r2SCAN meta-GGA predicts that amorphous W<sub>0.57</sub>Nb<sub>0.12</sub>Si<sub>0.31</sub> (remark: a learned potential made the glass) has a density d of 13.4 g/cc.